Computed values

HfZrO4 (P-1), P on O's site, an ordered alloy, on the 2i site with 1 Hf + 2 Zr + 1 O neighbours at a mean 2.20 Å by DD-RSH-CAM -> distance from the P atom to its nearest neighbour, Zr (charge -1) 2.40 Å, displacement of the P atom from the lattice site (charge -1) 0.93 Å